Computed values

With GGA-PBE, we obtain for Ta2Nb2As3P (space group P1) a formation energy per atom of -0.70 eV per atom. With GGA-PBEsol, we obtain for tin incorporated on the tungsten sublattice in HfWN$_{2}$ (space group P-6m2) (1 out of 9) an a of 2.939 Å, a unit cell dimension c of 5.833 Å, a mean distance between the dopant and its 6 nearest neighbours of 2.271 Å and a volume change per atom of 1.125 %. With r²SCAN, we obtain for Sr$_{2}$Br$_{2}$ClI (space group P3m1) a volume per atom of 46.9 Å³ per atom. Calculations on the (100) surface of rutile TiO2 (space group P42/mnm) (9.2 Å film) with HSE yield a theoretical band gap E$_{g}$ of 3.97 eV. Experimentally, bulk TiO2 (rutile, P42/mnm) has a band gap of 3.0 eV (bulk). With optB88-vdW, we obtain for alpha-diniobium carbide (100) (space group Pnma) (thickness t = 10.9 Å) (remark: doubtful: it includes the strain energy of another functional's geometry) a surface energy σ of 3.22 J/m^2. Calculations on Cs$_{2}$Se$_{3}$ (100) (space group Cmc2$_{1}$) (thickness t = 12.2 Å) with GGA-PBEsol (remark: doubtful: it includes the strain energy of another functional's geometry) yield a surface energy σ of 0.19 J/m^2. With r²SCAN, we obtain for LiCrRu$_{2}$ (110) (space group Fm-3m) (thickness t = 8.2 Å) (remark: doubtful) an average DOS within approximately ±0.2 eV of the Fermi level of 0.929 states/eV per atom. Calculations on a sheet of HfSSe (space group Cm) (2 layers) with HSE06@PBE yield a theoretical band gap E$_{g}$ of 1.40 eV. With HSEsol, we obtain for the (110) surface of ZnSnSb2 (space group I-42d) (6.7 Å film) an E$_{vac}$ − E$_{CBM}$ of 4.74 eV. Calculations on a freestanding sheet of indium monosulfide (InS) (space group P6$_{3}$/mmc) (2-layer slab) with LDA yield an ionization potential (IP) of 6.17 eV. With PBE+D3(BJ), we obtain for antimony incorporated on the tungsten sublattice in NbWSe$_{4}$ (space group P-6m2) (1 out of 4) (remark: doubtful) an average DOS within approximately ±0.4 eV of the Fermi level of 0.536 states/eV per atom. Calculations on a (110)-oriented film of aluminum antimonide (AlSb) (around 13 angstroms thick, outermost antimony swapped out for nitrogen) with HSE (remark: doubtful: the step to a band edge, which was taken from another method's bands, may not hold here) yield an E$_{vac}$ − E$_{F}$ of 5.02 eV. Calculations on a freestanding sheet of MoReS$_{4}$ (space group Pmmn) (1-layer slab) with GGA-PBE yield a theoretical band gap E$_{g}$ of 0.00 eV. Calculations on W$_{4}$Cr (0001) (space group R-3m) (thickness t = 4.5 Å) with PW91 yield an average DOS within approximately ±0.2 eV of the Fermi level of 1.314 states/eV per atom. Calculations on the (110) surface of W (space group Im-3m) (9.0 Å film) with GGA-PBE yield an average DOS within approximately ±0.2 eV of the Fermi level of 0.761 states/eV per atom. Calculations on a neutral carbon-on-nitrogen antisite defect in Zr$_{4}$C$_{3}$N (space group Pm-3m) (32-site supercell) with GGA-PBE yield an average DOS within approximately ±0.4 eV of the Fermi level of 0.204 states/eV per atom. Calculations on a (001) film of PbSe (about 9 Å thick, with Mg for the outermost Pb) with WC yield an ionization potential (IP) of 5.02 eV. With r²SCAN, we obtain for Sn$_{3}$SiGe$_{4}$ (space group P-43m) a volume per atom of 26.7 Å³ per atom. Calculations on a neutral interstitial nitrogen atom in TiTaNbC$_{3}$ (space group P3m1) (24-site supercell) with GGA-PBEsol yield a displacement d$_{max}$ of the most displaced host atom of 0.164 Å. With GGA-PBE, we obtain for CeAgZnAs$_{2}$ (11-20) (space group P3m1) (thickness t = 6.5 Å) a surface energy σ of 0.71 J/m^2. Calculations on ZrRuN$_{2}$ (11-20) (space group R-3m) (thickness t = 4.9 Å) with GGA-PBEsol yield an E$_{vac}$ − E$_{F}$ of 4.09 eV. With GGA-PBE, we obtain for cotunnite-type calcium fluoride (010) (thickness t = 5.3 Å) an E$_{vac}$ − E$_{CBM}$ of 1.57 eV. Calculations on a neutral Ti vacancy (site 2 of 3) in TlTi5Se8 (space group C2/m) (28-atom cell) with GGA-PBE yield an average outward relaxation of the first-neighbor shell around the defect of -0.045 Å and a displacement d$_{max}$ of the most displaced host atom of 0.724 Å. With vdW-DF-cx, we obtain for Ta substituting for Nb in NbWS2Te2 (space group P3m1) (25% Ta) (remark: doubtful: the cells may differ in a second way, such as a distortion that only some of them made, so their differences needn't come from the stated change) an average DOS within approximately ±0.4 eV of the Fermi level of 0.431 states/eV per atom. With r²SCAN, we obtain for Mn substituting for Bi in a sheet of BiSbTe3 (1 in 4) (remark: doubtful: it includes the strain energy of another functional's geometry) a substitution energy E$_{sub}$ of 0.14 eV. Calculations on a neutral phosphorus vacancy in In$_{4}$PAs$_{3}$ (space group Cmm2) (32-atom host supercell, chemical potentials taken from the elemental phases) with GGA-PBE (remark: doubtful) yield an E$_{f}$ of 2.36 eV. Calculations on Al$_{3}$InSb$_{4}$ (space group P-43m) with PBE+D3 yield a volume per atom of 31.3 Å³ per atom. With LDA, we obtain for a neutral oxygen vacancy defect (Vac_O) (site 2 of 2) in NiPO3 (space group C2/m, #12) (30-atom cell) (remark: not the ground state) a theoretical gap between the highest occupied and lowest unoccupied levels of 0.159 eV. With AM05, we obtain for a neutral silicon-on-carbon antisite defect (site 2 of 3) in Si$_{5}$C$_{3}$Ge$_{2}$ (space group P3m1) (30-site supercell) an average DOS within approximately ±0.4 eV of the Fermi level of 0.231 states/eV per atom. Calculations on the (001) facet of cadmium oxide (CdO) (space group Fm-3m) (thickness t = 4.7 Å) with LDA (remark: doubtful: it includes the strain energy of another functional's geometry) yield a surface energy σ of 0.89 J/m^2. Experiment gives CdO (Fm-3m) a mean surface energy of 0.5 J/m² (rough surface enthalpy from heat of dissolution of powder, heat of solution calorimetry). With PET-OMAD-S (machine-learned potential), we obtain for Li$_{4}$Ag$_{2}$PbBi (space group R3m) a G$_{Hill}$ of 15.05 GPa, a Young's modulus E in the Hill approximation of 40.49 GPa, a C11 of 81.06 GPa, a C12 of 30.45 GPa, a C13 of 19.17 GPa and a C33 of 92.09 GPa. With GGA-PBEsol, we obtain for copper indium diselenide (CuInSe$_{2}$) (space group P3m1) a formation energy per atom of -0.35 eV per atom. In the lab, CuInSe2 (I-42d) shows a formation enthalpy of -200 kJ/mol.